Simulation summary

1. amorphous SiO2 after drying, with 1.4 free OH/nm² and exposed, strained Si centers, C atom (in C3H7Cl2Si; bonded to 3 H and C) of reacted Si(nPr)Cl3 (split into C3H7Cl2Si (on O) and Cl (on Si)), θ = 0.69 nm⁻²: r²SCAN ΔSCF on r²SCAN+rVV10 geometries (remark: its lab check passed, but had no case like this; one small patch, and a learned potential made the glass; the surface is metastable, as it has a lower form; other products may be lower) E_B(C 1s) (adsorbate-free surface E_vac = 0, calibrated to one experimental line) 290.44 eV
2. (2×2)-O_hcp/Ru(0001) at θ_O = 0.25, C atom (in C2H6N; bonded to 3 H and N; C-N 1.47 Å) of the adsorbed product of the step Hf(NMe2)4 → Hf(NMe2)3* + NMe2*, θ = 0.99 nm⁻²: PBEsol ΔSCF on r²SCAN+rVV10 geometries (remark: its lab check passed, but had no case like this; the product may have lower forms) binding energy E_b of the carbon 1s level with respect to the Fermi energy after calibration to one experimental line 285.21 eV